Computed values

| formula | space group | method | maximum zone-centre vibrational frequency of the computational cell [cm-1] |
|---|---|---|---|
| HfSi₃O₈ | #71 | r2SCAN | 963.4 |
| In2GaB3N3P3 | P31m | PBE | 873.0 |